Simulation summary

Within our DFT code (PBE-D3), MeSn(NMe2)2(NHiPr) at 150 °C is found to have a transition-state (TS) energy for the reaction on oxide of -0.66 eV, a reaction energy on oxide of -0.64 eV, a log₁₀ of the oxide selectivity S<sub>oxide</sub> of 4.61, a log10 of the precursor exposure needed to coat the hole, in Pa·s of 1.51 and a log₁₀ of the coated fraction of the slower-reacting surface of -0.11. Within VASP (r2SCAN), B-doped Si (1×10¹³ cm⁻³) under +0.3% strain (remark: the next with an even envelope) is found to have a level spacing ΔE (ground to next level) of 22.2 meV. Ag<sub>2</sub>Tl<sub>2</sub>SiS<sub>4</sub> (Ibam) was studied in r2SCAN+rVV10, where its cell volume per atom equals 23.1 Å3/atom. Within r2SCAN+rVV10, SrCsCl<sub>3</sub> (Pnma) is found to have a mass per unit volume of 3.13 g/cc, an energy above the convex hull of competing phases of 18 meV/atom and a cohesive energy E<sub>c</sub> of 4.03 eV/atom. the MoHfS(0 0 1) surface (P4/nmm) was studied in r2SCAN+rVV10, where its surface energy σ equals 0.31 J m⁻². the MgLaSi(0001) surface (P6<sub>3</sub>/mmc) was studied in r2SCAN meta-GGA, where its surface energy σ equals 0.86 J m⁻². Cu on B in LEV-type silica with 4 Ge was studied in our DFT code (rVV10), where its binding energy E<sub>b</sub> of adsorbed N<sub>2</sub> equals 94.5 kJ mol⁻¹, its binding energy E<sub>b</sub> of adsorbed CO<sub>2</sub> equals 39.3 kJ mol⁻¹, its volumetric mass density equals 1.89 g/cc and its pore limiting diameter equals 2.8 Å. SnPbF<sub>8</sub> (I-4m2) was studied in r2SCAN+rVV10, where its mass per unit volume equals 6.49 g/cc, its energy above the convex hull of competing phases equals -1 meV/atom and its cohesive energy E<sub>c</sub> equals 3.76 eV/atom. CuTlNa<sub>2</sub>O<sub>2</sub> (I4/mmm) was studied in r2SCAN+rVV10, where its E<sub>f</sub> equals -1.06 eV/atom. Within VASP (PBEsol with hybrid band edges), ZnTe, doped with 10^16.9 cm⁻³ Cu, grown at 650 °C with anion share 0.93 (remark: in holes, at the solubility limit) is found to have a log10 doping limit (cm⁻³) of 18.36. Within r2SCAN meta-GGA, cubic double perovskite GaSr<sub>2</sub>SbO<sub>6</sub> is found to have a mass per unit volume of 6.27 g/cc, an energy above the convex hull of competing phases of 7 meV/atom and a cohesive energy E<sub>c</sub> of 5.04 eV/atom. Experimentally, GaSr2SbO6 (tetragonal, I4/m) has a density of 6.22 g/cm³. Within r2SCAN meta-GGA, CrCa<sub>26</sub>S<sub>27</sub> (I4/mmm) is found to have a cell volume per atom of 22.9 Å3/atom.